The recoil ejection of O from the surface of fluorinated monoclinic HfO2(001), with 7.6 bridging F per nm² (kick 25° from the outward normal at a random open azimuth to the O atom, which has 2 O-Hf bonds to the surface and lies 0.21 Å below the highest atom, 1.06 nm² cell at 0 K) was studied in r²SCAN (remark: not checked against measurements), where its energy required to fully detach neutral O without re-optimisation of any atomic positions equals 9.79 eV.